When HfZr2TiN4 (Pmm2) (Pmm2 order with 46% unlike pairs) is calculated with GGA-PBE, the average volume per atom is 11.4 Å3/atom.